First-principles data

[r2SCAN] Si(100)-(2×1):Cl with one Cl per dimer Si atom, recoil ejection of Cl from the surface, kick along the outward normal to the Cl atom, which has 1 Cl-Si bond to the surface and is outermost, 1.18 nm² cell at 0 K (remark: this method missed its lab check on differences between elements' cohesive energies): unrelaxed removal energy of neutral Cl (all atoms fixed) = 4.06 eV